[r²SCAN] NaC3O3N3H3Cl in P6_3/mmc: electron effective mass = 2.70 m_e
[r2SCAN+U] Cr3NaO8 in C2/m: electron effective mass = 4.50 m_e
[r2SCAN+U] MnSO4 in Pnma: electron effective mass = 0.61 m_e
[r2SCAN+U] AlFeBi2O6 in R3: electron effective mass = 8.60 m_e